Relaxed structures from a DFT study of the Ga vacancy at the perfect basal screw dislocation in GaN (P63mc)

They can include metastable forms and reference structures, such as a clean host or a free molecule. Learned potentials proposed many of the starting structures, and made any amorphous part.

The defect in the dipole's cell (Ga287N288, charge +3), relaxed in r2SCAN:
575
Lattice="16.6421 -15.5336 1.5917 16.5744 15.5336 -1.592 0 0 12.7345" pbc="T T T"
Ga 10.383 8.057 -0.58
Ga 21.439 8.097 -0.574
N 21.413 4.893 -0.498
N 12.222 7.438 -0.453
N 21.445 10.04 -0.522
Ga 12.22 5.49 -0.418
Ga 17.721 5.527 -0.376
N 17.745 7.465 -0.44
Ga 15.901 8.097 -0.404
N 15.916 10.042 -0.377
Ga 12.238 10.652 -0.427
Ga 17.752 10.689 -0.396
N 15.898 4.865 -0.345
N 17.755 12.635 -0.305
N 12.199 2.259 -0.212
N 17.686 2.269 -0.22
Ga 15.85 2.921 -0.196
Ga 15.923 13.268 -0.249
Ga 17.685 0.327 0.027
Ga 26.148 0.271 -0.029
N 15.892 -0.328 0.077
Ga 12.228 0.315 0.146
N 3.873 2.285 0.225
Ga 29.768 2.92 0.23
N 17.756 -2.905 0.296
Ga 15.908 -2.278 0.268
N 12.241 -2.922 0.361
Ga 21.499 -2.269 0.421
N 10.426 -0.325 0.354
N 26.023 2.231 0.382
Ga 10.409 -2.267 0.508
N 10.399 -5.506 0.621
Ga 7.609 2.907 0.57
N 7.613 4.858 0.632
Ga 26.053 5.498 0.59
Ga 23.323 -4.84 0.756
N 23.322 -2.87 0.806
Ga 24.226 2.901 0.822
Ga 24.205 8.091 0.815
Ga 6.705 -4.841 0.903
N 6.697 -2.892 0.946
N 24.215 4.845 0.852
N 27.043 -5.531 1.027
Ga 9.443 5.482 0.982
N 9.436 7.436 0.992
N 20.503 7.477 1.033
Ga 20.478 5.547 1.099
Ga 13.145 8.079 1.147
Ga 18.661 8.113 1.146
Ga 20.513 10.69 1.091
Ga 4.865 -2.262 1.171
Ga 27.074 -2.298 1.231
N 9.393 2.248 1.232
N 20.441 2.29 1.229
N 13.145 4.854 1.192
N 18.654 4.88 1.211
Ga 14.973 5.505 1.239
N 14.986 7.452 1.187
N 13.158 10.027 1.167
N 18.674 10.053 1.184
Ga 14.993 10.676 1.22
N 28.899 -2.933 1.294
Ga 6.649 0.359 1.322
Ga 18.602 2.939 1.336
N 15 12.624 1.327
Ga 18.675 13.276 1.295
N 4.848 -0.314 1.403
N 14.953 2.266 1.41
Ga 13.117 2.909 1.371
N 27.13 -0.352 1.495
N 32.576 -0.317 1.531
Ga 1.182 0.337 1.518
Ga 28.924 0.312 1.545
Ga 20.442 0.358 1.531
N 18.656 -0.317 1.61
Ga 14.969 0.319 1.658
N 15.023 -13.256 1.754
Ga 18.696 -12.601 1.773
N 13.16 -0.328 1.752
N 28.838 2.265 1.812
N 18.702 -10.649 1.925
Ga 15.018 -10.026 1.927
N 14.999 -2.913 1.875
Ga 13.159 -2.275 1.926
Ga 18.686 -2.274 1.872
Ga 9.443 0.319 1.938
Ga 4.802 2.936 1.857
Ga 27.012 2.902 1.945
N 13.176 -10.671 1.983
Ga 20.539 -10.011 2.016
N 15.004 -8.078 1.988
Ga 13.163 -7.448 2.044
Ga 18.696 -7.434 2.014
N 18.701 -5.478 1.991
Ga 14.999 -4.863 1.974
N 20.538 -2.883 2.003
N 6.595 2.25 2.04
N 20.537 -8.057 2.113
N 13.164 -5.502 2.051
Ga 20.539 -4.85 2.083
N 9.465 -2.906 2.141
N 26.991 4.846 2.144
N 9.465 -8.093 2.201
Ga 9.473 -4.852 2.226
Ga 6.664 5.491 2.215
Ga 24.245 -7.449 2.349
N 24.257 -5.484 2.359
N 23.272 7.453 2.428
N 7.636 -5.496 2.468
Ga 24.319 -2.302 2.475
Ga 7.645 -2.249 2.527
N 23.169 2.34 2.458
Ga 23.27 5.516 2.452
Ga 26.116 -4.9 2.61
N 24.527 -0.446 2.62
N 10.387 4.848 2.608
Ga 10.382 8.058 2.599
Ga 21.435 8.113 2.612
N 21.418 4.914 2.683
N 12.222 7.439 2.73
N 17.744 7.465 2.744
N 21.444 10.054 2.664
N 26.132 -2.967 2.765
N 3.934 -2.897 2.761
N 7.695 -0.309 2.752
Ga 23.046 0.487 2.803
Ga 10.37 2.903 2.822
Ga 21.349 2.996 2.768
N 15.9 4.865 2.839
Ga 12.219 5.491 2.765
Ga 17.724 5.524 2.802
Ga 15.901 8.098 2.779
N 15.913 10.044 2.807
Ga 12.233 10.656 2.755
Ga 17.749 10.693 2.788
Ga 29.812 -2.28 2.914
N 17.749 12.639 2.88
Ga 15.915 13.27 2.935
Ga 3.917 0.35 3.047
N 12.197 2.259 2.972
N 17.709 2.276 2.951
Ga 15.867 2.919 2.981
N 2.097 -0.31 3.084
N 29.826 -0.329 3.124
Ga 26.165 0.29 3.113
Ga 31.65 0.325 3.136
N 21.385 -0.304 3.164
Ga 17.717 0.331 3.188
N 17.777 -13.25 3.343
N 15.909 -0.321 3.257
Ga 12.23 0.315 3.332
Ga 15.951 -12.61 3.358
Ga 15.916 -2.272 3.447
N 3.871 2.286 3.41
Ga 29.785 2.917 3.4
N 15.941 -10.661 3.506
Ga 17.778 -10.018 3.521
N 12.243 -2.919 3.546
N 17.763 -2.899 3.471
N 10.427 -0.323 3.539
N 26.047 2.249 3.549
N 21.465 -10.646 3.609
Ga 12.258 -10.03 3.596
N 12.237 -8.085 3.645
N 17.77 -8.066 3.597
Ga 15.929 -7.441 3.578
N 15.929 -5.49 3.568
Ga 12.241 -4.863 3.648
Ga 17.763 -4.855 3.568
Ga 21.489 -2.274 3.597
Ga 21.469 -7.437 3.72
N 21.478 -5.474 3.697
Ga 10.411 -2.265 3.691
Ga 10.403 -7.439 3.776
N 10.402 -5.495 3.807
Ga 7.609 2.91 3.755
N 7.612 4.862 3.818
Ga 26.069 5.514 3.761
N 23.303 -8.085 3.911
Ga 23.319 -4.851 3.936
Ga 24.259 2.931 3.898
N 23.308 -2.881 4.029
N 24.219 4.856 4.033
Ga 24.211 8.112 3.997
Ga 6.706 -4.835 4.085
N 6.697 -2.887 4.129
N 27.039 -5.529 4.21
Ga 9.446 5.479 4.165
N 9.44 7.433 4.175
N 20.502 7.484 4.219
Ga 20.477 5.556 4.276
Ga 13.144 8.081 4.328
Ga 18.659 8.116 4.328
N 13.154 10.032 4.349
Ga 20.512 10.695 4.275
Ga 4.865 -2.26 4.353
Ga 27.053 -2.3 4.4
N 9.392 2.25 4.416
N 20.458 2.302 4.407
N 13.145 4.855 4.375
N 18.657 4.884 4.396
Ga 14.973 5.507 4.42
N 14.985 7.454 4.371
N 18.674 10.056 4.366
Ga 14.992 10.678 4.403
N 28.883 -2.926 4.479
Ga 6.65 0.361 4.504
Ga 18.61 2.944 4.512
N 14.99 12.628 4.513
Ga 18.675 13.277 4.477
N 4.849 -0.312 4.586
N 14.956 2.267 4.586
Ga 13.12 2.909 4.551
N 27.086 -0.345 4.694
N 32.555 -0.315 4.713
Ga 1.169 0.336 4.701
Ga 28.904 0.307 4.726
Ga 20.429 0.368 4.703
N 18.65 -0.311 4.8
Ga 14.981 0.32 4.836
N 15.031 -13.259 4.936
N 13.168 -0.325 4.936
Ga 18.692 -12.603 4.958
N 28.864 2.26 4.987
Ga 4.802 2.938 5.041
N 18.699 -10.65 5.11
Ga 15.024 -10.025 5.11
N 15.006 -2.909 5.057
Ga 13.164 -2.273 5.109
Ga 18.677 -2.267 5.051
Ga 9.443 0.32 5.122
Ga 27.069 2.915 5.081
N 13.184 -10.672 5.166
Ga 20.536 -10.015 5.198
N 15.008 -8.076 5.172
Ga 13.17 -7.443 5.227
Ga 18.691 -7.434 5.195
N 13.169 -5.498 5.236
N 18.692 -5.478 5.173
Ga 15.004 -4.859 5.157
N 20.522 -2.886 5.185
N 6.595 2.253 5.224
N 20.532 -8.061 5.293
Ga 20.526 -4.854 5.256
N 9.465 -2.9 5.324
N 26.998 4.853 5.321
N 9.467 -8.082 5.384
Ga 9.475 -4.843 5.41
Ga 6.664 5.496 5.401
Ga 24.248 -7.47 5.523
N 24.261 -5.51 5.532
N 23.187 2.305 5.646
Ga 23.258 5.547 5.617
N 23.274 7.467 5.609
N 7.638 -5.482 5.654
Ga 24.306 -2.303 5.673
Ga 7.644 -2.247 5.712
Ga 26.111 -4.903 5.788
N 10.387 4.85 5.794
Ga 10.382 8.057 5.78
Ga 21.43 8.115 5.799
N 21.442 10.053 5.849
N 3.934 -2.893 5.945
N 7.694 -0.307 5.937
Ga 21.361 3.008 5.939
N 21.428 4.919 5.862
Ga 12.22 5.491 5.947
N 12.22 7.441 5.912
N 17.744 7.469 5.927
Ga 12.235 10.66 5.939
N 26.119 -2.963 5.95
Ga 10.371 2.904 6.006
N 15.899 4.868 6.021
Ga 17.722 5.53 5.982
Ga 15.901 8.099 5.962
N 15.915 10.045 5.988
Ga 17.752 10.691 5.971
Ga 29.8 -2.28 6.098
Ga 23.071 0.479 6.149
N 17.698 2.279 6.122
N 17.753 12.637 6.062
Ga 15.921 13.27 6.115
Ga 3.917 0.351 6.228
N 12.199 2.26 6.154
Ga 15.858 2.922 6.158
N 24.51 -0.532 6.328
N 2.096 -0.308 6.261
N 21.383 -0.302 6.339
N 29.796 -0.326 6.317
Ga 26.176 0.283 6.325
Ga 31.636 0.325 6.322
N 15.913 -0.319 6.446
Ga 17.717 0.335 6.372
N 17.771 -13.251 6.53
Ga 15.945 -12.613 6.545
Ga 12.23 0.316 6.513
Ga 15.916 -2.27 6.633
N 3.871 2.287 6.593
Ga 29.77 2.915 6.598
N 15.94 -10.662 6.693
Ga 17.778 -10.017 6.706
N 12.244 -2.917 6.728
N 17.769 -2.891 6.662
N 10.427 -0.322 6.722
N 26.133 2.244 6.695
N 21.465 -10.641 6.794
Ga 12.271 -10.025 6.776
N 12.24 -8.082 6.828
N 17.772 -8.063 6.783
Ga 15.929 -7.439 6.763
N 15.932 -5.487 6.754
Ga 12.244 -4.86 6.832
Ga 17.765 -4.849 6.753
Ga 21.459 -2.271 6.767
Ga 24.467 3.063 6.778
Ga 21.453 -7.45 6.903
N 21.445 -5.486 6.882
Ga 10.411 -2.264 6.876
Ga 7.609 2.911 6.938
Ga 26.106 5.541 6.947
Ga 10.408 -7.43 6.956
N 10.404 -5.491 6.99
N 7.612 4.865 7.001
N 23.301 -8.072 7.099
Ga 23.287 -4.935 7.085
N 23.251 -2.974 7.161
N 24.234 4.866 7.191
Ga 24.205 8.099 7.192
Ga 6.706 -4.835 7.273
N 6.697 -2.887 7.314
Ga 9.445 5.484 7.349
N 27.037 -5.521 7.392
N 9.437 7.443 7.358
N 20.506 7.462 7.407
Ga 4.864 -2.259 7.538
Ga 20.483 5.532 7.465
Ga 13.145 8.081 7.511
Ga 18.661 8.108 7.514
N 13.158 10.03 7.528
Ga 20.513 10.693 7.462
Ga 27.043 -2.289 7.582
N 9.393 2.251 7.599
N 20.422 2.327 7.553
N 13.145 4.857 7.558
N 18.652 4.891 7.579
Ga 14.973 5.508 7.603
N 14.985 7.454 7.554
N 18.677 10.05 7.55
Ga 14.997 10.676 7.586
N 28.868 -2.917 7.669
Ga 6.649 0.361 7.687
Ga 13.118 2.911 7.735
Ga 18.569 2.959 7.683
N 15.003 12.624 7.692
Ga 18.676 13.277 7.661
N 4.848 -0.311 7.768
Ga 20.441 0.416 7.845
N 14.955 2.269 7.768
N 27.05 -0.33 7.949
N 32.567 -0.315 7.883
Ga 1.177 0.338 7.878
Ga 28.914 0.315 7.938
N 18.677 -0.297 7.996
Ga 14.973 0.322 8.017
N 15.018 -13.259 8.127
Ga 18.692 -12.602 8.141
N 13.163 -0.325 8.118
N 15.002 -2.91 8.24
Ga 18.672 -2.253 8.246
N 28.826 2.264 8.193
Ga 4.802 2.938 8.224
N 18.699 -10.65 8.293
Ga 15.021 -10.026 8.295
Ga 15.002 -4.859 8.341
Ga 13.161 -2.273 8.293
Ga 9.442 0.321 8.306
Ga 27.015 2.92 8.321
N 13.177 -10.674 8.354
Ga 20.535 -10.015 8.386
N 15.005 -8.078 8.355
Ga 13.167 -7.443 8.414
Ga 18.693 -7.429 8.381
N 13.167 -5.499 8.42
N 18.703 -5.466 8.36
N 20.54 -2.826 8.398
N 6.596 2.253 8.406
N 20.531 -8.06 8.485
Ga 20.533 -4.836 8.455
N 9.464 -2.904 8.509
N 26.987 4.844 8.512
N 9.471 -8.074 8.566
Ga 9.474 -4.849 8.597
Ga 6.665 5.497 8.586
Ga 24.245 -7.458 8.716
N 24.253 -5.468 8.729
Ga 24.249 -2.641 8.748
N 7.636 -5.493 8.841
Ga 23.268 5.47 8.832
N 23.27 7.41 8.791
Ga 7.644 -2.247 8.896
Ga 26.128 -4.921 8.979
N 10.387 4.852 8.975
Ga 10.383 8.059 8.968
Ga 21.437 8.102 8.98
N 21.446 10.042 9.031
N 3.935 -2.896 9.13
N 26.087 -2.92 9.129
N 7.693 -0.308 9.12
N 21.43 4.824 9.051
Ga 12.22 5.492 9.131
N 12.221 7.443 9.096
N 17.743 7.466 9.112
Ga 15.9 8.098 9.146
Ga 12.246 10.652 9.123
Ga 10.371 2.906 9.189
Ga 21.189 2.929 9.176
N 15.896 4.868 9.204
Ga 17.719 5.529 9.172
N 15.916 10.042 9.172
Ga 17.753 10.688 9.155
N 17.756 12.634 9.245
Ga 29.818 -2.277 9.28
N 22.831 1.721 9.319
N 12.198 2.26 9.337
N 17.699 2.285 9.312
Ga 15.853 2.924 9.345
Ga 15.925 13.269 9.299
N 2.098 -0.309 9.443
Ga 3.918 0.351 9.411
N 29.85 -0.326 9.485
N 21.49 -0.131 9.511
Ga 17.701 0.343 9.545
Ga 31.669 0.328 9.497
N 15.904 -0.32 9.622
Ga 26.355 0.359 9.628
N 17.772 -13.249 9.713
Ga 15.946 -12.61 9.729
Ga 12.228 0.316 9.696
N 17.758 -2.901 9.838
Ga 15.91 -2.272 9.816
N 3.872 2.287 9.776
Ga 29.77 2.921 9.786
N 15.94 -10.661 9.877
Ga 17.778 -10.016 9.889
Ga 15.927 -7.441 9.947
N 15.929 -5.491 9.936
Ga 17.76 -4.856 9.937
N 12.241 -2.92 9.911
N 10.425 -0.324 9.905
N 22.546 0.602 9.886
N 25.977 2.224 9.898
N 21.466 -10.641 9.978
Ga 12.266 -10.03 9.968
N 12.235 -8.088 10.012
N 17.771 -8.062 9.965
Ga 12.24 -4.864 10.017
Ga 21.484 -2.314 10.003
Ga 21.462 -7.441 10.089
N 21.468 -5.466 10.069
Ga 10.409 -2.265 10.06
Ga 7.61 2.91 10.121
Ga 26.039 5.468 10.134
Ga 10.401 -7.443 10.157
N 10.401 -5.501 10.178
N 7.613 4.864 10.184
N 23.303 -8.071 10.283
Ga 23.304 -4.896 10.328
N 23.298 -2.866 10.358
Ga 24.171 2.796 10.426
N 24.19 4.747 10.371
Ga 24.202 8.085 10.37
Ga 6.705 -4.837 10.457
N 6.697 -2.89 10.498
Ga 9.445 5.483 10.533
N 9.439 7.44 10.542
N 27.042 -5.518 10.574
N 20.505 7.457 10.579
Ga 20.515 10.688 10.644
Ga 4.864 -2.26 10.722
N 13.144 4.855 10.742
Ga 20.481 5.528 10.658
N 14.986 7.452 10.738
Ga 13.145 8.078 10.698
Ga 18.662 8.107 10.696
N 13.16 10.025 10.716
N 18.677 10.048 10.734
N 28.898 -2.935 10.84
Ga 27.083 -2.291 10.8
N 9.393 2.25 10.783
N 20.376 2.269 10.83
N 18.65 4.88 10.762
Ga 14.972 5.506 10.789
Ga 14.997 10.674 10.771
Ga 18.677 13.275 10.845
Ga 6.649 0.36 10.871
Ga 13.117 2.91 10.92
Ga 18.551 2.949 10.905
N 15.008 12.621 10.876
N 4.848 -0.312 10.952
N 14.955 2.268 10.956
N 27.22 -0.361 11.104
N 32.575 -0.315 11.072
Ga 1.183 0.338 11.064
Ga 28.997 0.321 11.122
N 18.606 -0.339 11.164
Ga 14.971 0.32 11.201
Ga 20.327 0.372 11.218
N 15.021 -13.256 11.309
Ga 18.694 -12.6 11.324
N 13.162 -0.327 11.301
N 15 -2.913 11.423
Ga 18.661 -2.295 11.43
N 28.821 2.269 11.364
Ga 4.803 2.938 11.407
N 13.178 -10.672 11.538
N 18.701 -10.647 11.476
Ga 15.021 -10.026 11.48
N 15.005 -8.078 11.539
N 18.694 -5.476 11.543
Ga 15 -4.863 11.525
Ga 13.159 -2.275 11.477
Ga 9.442 0.32 11.49
Ga 26.989 2.898 11.539
Ga 20.538 -10.01 11.569
Ga 13.165 -7.448 11.599
Ga 18.692 -7.434 11.565
N 13.166 -5.503 11.603
Ga 20.528 -4.859 11.648
N 20.523 -2.88 11.569
N 6.596 2.251 11.589
N 20.535 -8.054 11.667
N 9.463 -2.907 11.692
N 26.975 4.835 11.694
N 9.454 -8.117 11.75
Ga 9.47 -4.851 11.78
N 24.632 -0.435 11.834
Ga 6.666 5.494 11.769
Ga 24.247 -7.455 11.906
N 24.261 -5.485 11.914
N 7.634 -5.503 12.019
Ga 24.354 -2.284 12.009
Ga 23.269 5.473 12.008
N 23.274 7.42 11.972
Ga 7.644 -2.248 12.08
Ga 23.079 0.441 12.059
N 23.179 2.334 12.074
Ga 26.123 -4.9 12.168
N 10.387 4.85 12.159
N 26.147 -2.97 12.321
N 3.936 -2.899 12.313
N 7.693 -0.309 12.303
Ga 10.371 2.904 12.373
Ga 21.356 2.976 12.35
Ga 29.822 -2.283 12.468
N 2.099 -0.31 12.63
Ga 3.919 0.35 12.596
N 21.427 -0.298 12.698
N 29.868 -0.333 12.688
Ga 31.678 0.328 12.693
N 17.775 -13.249 12.895
Ga 15.949 -12.609 12.911
N 15.941 -10.661 13.06
Ga 12.249 -10.035 13.147
Ga 17.778 -10.017 13.074
N 17.77 -8.065 13.15
Ga 15.927 -7.442 13.131
N 15.927 -5.492 13.121
Ga 17.76 -4.86 13.127
N 21.466 -10.643 13.16
N 12.231 -8.091 13.194
N 21.483 -5.47 13.248
Ga 12.238 -4.867 13.199
Ga 10.394 -7.452 13.328
Ga 21.472 -7.434 13.274
N 23.306 -8.08 13.467
